Calculations on F6MgMn [Fm-3m, cubic] (spins 90° spiral) with PBEsol yield a maximum atom-resolved spin moment of 2.312 μ_B and a ΔE vs. the calculation with initially parallel spins of -2.321 meV per Mn atom.
Calculations on CoGa2MgRh4 [P4/mmm, tetragonal] with LDA yield a magnetic moment of 0.38 μ_B/atom.
With r²SCAN, we obtain for B2 W0.5Mo0.5 (-1% biaxial strain in the (001) plane) a calculated density of 14.87 g/cm3, an average nearest-neighbour interatomic distance of 2.728 Å, a smallest first-neighbour distance of tungsten of 2.728 Å, a distance from tungsten to the furthest atom in its first coordination sphere of 2.728 Å and a perpendicular strain ε_⊥ along the (001) normal of 0.740 %.
Calculations on ordered In2Se0.5S0.5 [R-3m, rhombohedral] (at 2 GPa) with PBEsol yield a calculated band gap E_g of 0.00 eV.
With PBEsol, we obtain for Zr6RuTeSe [P-6] an electronic density of states near the Fermi level (within about 0.2 eV) of 0.804 states/eV per atom.
With rVV10, we obtain for CH3Cl [Cmc21] (remark: doubtful) a hole eff. mass (directional harmonic avg.) of 2.278 m_0.
With r²SCAN, we obtain for O2RbRu [C2/c, monoclinic] (at 1.5 GPa) an atomic volume of 19.0 Å³ per atom.
With MS0, we obtain for Cr2Te2BrI [Pmm2] (spins alternating (110) planes) a magnetic moment of 0.00 μ_B/atom.